DFT results

When Mn₃Si₅ in P4̄n2 is calculated with r2SCAN meta-GGA, the K is 168 GPa. When Sr₂Zn₂Ga in C2/m is calculated with r2SCAN meta-GGA, the K is 32.0 GPa.